{"formula": "rhombohedral ZnInGaO4", "sg": "R3m", "case": "Sb incorporated on the Zn sublattice, ordered model, charge +3, no free-carrier scattering, 1e20 defects/cm³, averaged over directions", "xc": "PBEsol (partly with r2SCAN force constants) + T-matrix and Boltzmann transport", "remark": "the same calculation in r2SCAN missed its lab check on dopants that give free carriers; the defect's scattering is probably a little low; the real, disordered material conducts heat much less well", "lattice thermal conductivity at 300 K (with only the defect's force-constant change) [W/(m K)]": 18.0}
{"formula": "β-Si3N4", "sg": "P63/m", "case": "Zr on Si's site, neutral, averaged over directions", "xc": "r2SCAN + T-matrix and Boltzmann transport", "remark": "this method missed its lab check; may not be converged in the phonon mesh; this method makes the pure crystal's conductivity far too high", "lattice thermal conductivity at 300 K (1e17 defects/cm³) [W/(m K)]": 204, "lattice thermal conductivity at 300 K (1e18 defects/cm³) [W/(m K)]": 194, "lattice thermal conductivity at 300 K (1e19 defects/cm³) [W/(m K)]": 147, "lattice thermal conductivity at 300 K (1e20 defects/cm³) [W/(m K)]": 67.9}
{"formula": "4H-SiC", "case": "Mg incorporated on the C sublattice, 4H polytype, quasi-cubic (k) C site, charge +4, Mg relaxed off the site, like an interstitial beside a vacancy, no free-carrier scattering, averaged over directions", "xc": "PBEsol (partly with r2SCAN force constants) + T-matrix and Boltzmann transport", "remark": "the same calculation in r2SCAN missed its lab check on dopants that give free carriers; the defect's scattering is probably a little low; from a small supercell, whose images affect the defect strongly; rough, as an atom is too loosely held to be harmonic", "lattice thermal conductivity at 300 K (1e17 defects/cm³) [W/(m K)]": 423, "lattice thermal conductivity at 300 K (1e18 defects/cm³) [W/(m K)]": 404, "lattice thermal conductivity at 300 K (1e19 defects/cm³) [W/(m K)]": 311, "lattice thermal conductivity at 300 K (1e20 defects/cm³) [W/(m K)]": 134}
{"formula": "wurtzite AlN", "case": "As incorporated on the N sublattice, neutral, 1e20 defects/cm³, averaged over directions", "xc": "HSE06 (partly with r2SCAN force constants) + T-matrix and Boltzmann transport", "remark": "the same calculation in r2SCAN missed its lab check", "lattice thermal conductivity at 300 K (free paths limited by boundaries to 20 nm) [W/(m K)]": 27.5, "lattice thermal conductivity at 300 K (free paths limited by boundaries to 100 nm) [W/(m K)]": 54.4, "lattice thermal conductivity at 300 K (free paths limited by boundaries to 1000 nm) [W/(m K)]": 84.3}
{"formula": "ZB GaAs", "case": "Mg incorporated on the Ga sublattice, charge -1, no free-carrier scattering, 1e20 defects/cm³", "xc": "HSE06 (partly with r2SCAN force constants) + T-matrix and Boltzmann transport", "remark": "the same calculation in r2SCAN missed its lab check on dopants that give free carriers; the defect's scattering is probably a little low", "lattice thermal conductivity at 300 K (with only the defect's force-constant change) [W/(m K)]": 32.7}
{"formula": "cubic BN", "case": "interstitial As atom, charge -1, no free-carrier scattering, 1e20 defects/cm³", "xc": "HSE06 (partly with r2SCAN force constants) + T-matrix and Boltzmann transport", "remark": "the same calculation in r2SCAN missed its lab check on dopants that give free carriers; the defect's scattering is probably a little low; from a small supercell, whose images affect the defect strongly", "lattice thermal conductivity at 300 K (free paths limited by boundaries to 20 nm) [W/(m K)]": 48.8, "lattice thermal conductivity at 300 K (free paths limited by boundaries to 100 nm) [W/(m K)]": 99.8, "lattice thermal conductivity at 300 K (free paths limited by boundaries to 1000 nm) [W/(m K)]": 158}
{"formula": "B1 MgO", "case": "S incorporated on the O sublattice, neutral, 1e20 defects/cm³", "xc": "HSE06 (partly with r2SCAN force constants) + T-matrix and Boltzmann transport", "remark": "the same calculation in r2SCAN missed its lab check", "lattice thermal conductivity at 300 K (free paths limited by boundaries to 20 nm) [W/(m K)]": 16.1, "lattice thermal conductivity at 300 K (free paths limited by boundaries to 100 nm) [W/(m K)]": 25.2, "lattice thermal conductivity at 300 K (free paths limited by boundaries to 1000 nm) [W/(m K)]": 34.6}
{"formula": "Si-I", "case": "substitutional Y impurity, charge -1, Y relaxed off the site, no free-carrier scattering", "xc": "PBEsol (partly with r2SCAN force constants) + T-matrix and Boltzmann transport", "remark": "the same calculation in r2SCAN missed its lab check on dopants that give free carriers; rough, as it's largely extrapolated to long waves; from a small supercell, whose images affect the defect strongly; rough, as it relaxed to another structure than r2SCAN's; that move may be an artifact of one k-point; rough, as its distortion may be an artifact of one k-point", "lattice thermal conductivity at 300 K (1e21 defects/cm³) [W/(m K)]": 12.6}